r2SCAN meta-GGA gives interstitial oxygen near the interface between amorphous Al2O3 and bixbyite In2O3(001) (d = 5.0 Å from interface 1 into a-Al2O3, first shell: 2 Al / 1 O (charge 0), 3 Al (charge -2)) (remark: one site in one model; shallow levels aren't counted; its depth differs with its charge) a stable charge with the Fermi level at the VBM of bixbyite In2O3 of 0.00 e and a stable charge with the Fermi level at the CBM of bixbyite In2O3 of -2 e.